Calculations on tris(acetylacetonato)ruthenium adsorbed on a full inhibitor layer of bis(dimethylamino)dimethylsilane (bound by SiMe2(NMe2)2 + H* → SiC4H12N* + C2H7N; 2.1 per nm²) on amorphous SiO2 with 4.1 OH per nm² (1.45 nm² cell) with transition-state theory on rev-vdW-DF2//r²SCAN+rVV10 (remark: not checked against measurements; crowded by its periodic images; one patch of a glass that a learned potential made; the slab has a lower form; with estimated vibrations) yield a kB T² d ln k_des/dT for molecular desorption at 250 °C of 0.71 eV, a log10(k_des/s⁻¹) for molecular desorption at 150 °C of 10.8 and a log10(k_des/s⁻¹) for molecular desorption at 250 °C of 12.4.
With transition-state theory on ωB97M-V//r²SCAN+rVV10, we obtain for HfCl4 adsorbed on clean amorphous Al2O3 (1.11 nm² cell) (remark: not checked against measurements; one patch of a glass that a learned potential made) a kB T² d ln k_des/dT for molecular desorption at 250 °C of 3.03 eV, a log10(k_des/s⁻¹) for molecular desorption at 150 °C of -18.4, a log10(k_des/s⁻¹) for molecular desorption at 250 °C of -11.5, a log10(k_des/s⁻¹) for molecular desorption at 350 °C of -6.8 and a log10(k_des/s⁻¹) for molecular desorption at 450 °C of -3.5.
With transition-state theory on r²SCAN+rVV10, we obtain for (1-ethyl-1,4-cyclohexadiene)(ethylbenzene)ruthenium adsorbed on β-phase Si3N4(0001) covered by 6.0 OH and 6.0 NH per nm² (1.50 nm² cell) (remark: not checked against measurements; the slab has a lower form) a kB T² d ln k_des/dT for molecular desorption at 250 °C of 0.78 eV, a log10 of the pre-exponential factor for molecular desorption in s⁻¹ at 250 °C of 18.4, a log10(k_des/s⁻¹) for molecular desorption at 150 °C of 9.1, a log10(k_des/s⁻¹) for molecular desorption at 250 °C of 10.9, a log10(k_des/s⁻¹) for molecular desorption at 350 °C of 12.0 and a log10(k_des/s⁻¹) for molecular desorption at 450 °C of 12.9.
With transition-state theory on optB88-vdW//r²SCAN+rVV10, we obtain for trichloro(cyclopentadienyl)hafnium adsorbed on a full inhibitor layer of bis(dimethylamino)dimethylsilane (bound by SiMe2(NMe2)2 → SiC4H12N* + C2H6N*; 1.3 per nm²), less one molecule per cell, on W(110) (clean surface) (1.48 nm² cell) (remark: not checked against measurements; the inhibitors move aside, over an unknown barrier; with estimated vibrations) a kB T² d ln k_des/dT for molecular desorption at 250 °C of 1.86 eV, a log10(k_des/s⁻¹) for molecular desorption at 150 °C of -3.6, a log10(k_des/s⁻¹) for molecular desorption at 250 °C of 0.7 and a log10(k_des/s⁻¹) for molecular desorption at 350 °C of 3.6.